Simulation summary

Li₂O (P4₂/mnm)
functional: GW (G0W0@PBEsol)
calculated smallest direct gap: 5.409 eV

Hf4Bi3Sb5 (Fmm2)
functional: GGA-PBEsol
energy of mixing from HfSb2 and HfBi2 in the P4/nmm structure: 3.405 meV/atom

SrPtIn4 (Cmcm), (110) surface, 13.2 Å film
functional: PET-OMat-S (machine-learned potential)
surface energy: 0.61 J/m²

Sr₃Ca₄ (I4/mmm), (101) facet, thickness t = 9.0 Å
functional: GGA-PBEsol
surface energy: 0.48 J/m²

Nb₂W₈Mo (C2/m), (001) facet, thickness t = 6.8 Å
functional: GGA-PBEsol
density of states within about 0.2 eV of the Fermi level: 0.968 states/eV per atom

Ta₃Se₄ (P6₃/m), (0001) facet, thickness t = 8.5 Å
functional: BLYP
remark: doubtful: it includes the strain energy of another functional's geometry
surface energy: 0.83 J/m²

IrPt₃Sb₈ (R3̄), (0001) facet, thickness t = 7.5 Å
functional: MS-B86bl
remark: doubtful: it includes the strain energy of another functional's geometry
surface energy: 1.07 J/m²

Ca₂Mg₅Y (I4/mmm), (100) facet, thickness t = 5.3 Å
functional: GGA-PBEsol
work function: 3.30 eV